DFT results

- La8CuSn2 (P-1), (010) facet, 12.9 Å thin film: HSE03 work function 3.19 eV
- MnP-type PtGe (Pnma), (110) surface, 6.2 Å film: r²SCAN+SOC work function 4.79 eV
- V5GaAl2, (100)-oriented film, ~9 Å slab cut parallel to the {110} planes of the tetragonal parent structure: DFT-PBEsol work function 4.52 eV
- Ag2InSe2S (Cc), (010) facet, 18.7 Å thin film: DFT-r2SCAN work function 5.96 eV
- RhPd2In6 (P-3m1), (11-20) facet, 4.5 Å thin film: MGGAC work function 4.38 eV
- AlNbCN (P3m1), (11-20) facet, 4.8 Å thin film: DFT-PBEsol work function 3.63 eV
- CaBi (P6_3/mmc), (10-10) facet, 8.4 Å thin film: DFT-PBEsol (remark: doubtful) work function 2.84 eV
- HfZrAg (P4/mmm), (110) facet, 9.0 Å thin film: DFT-r2SCAN work function 3.79 eV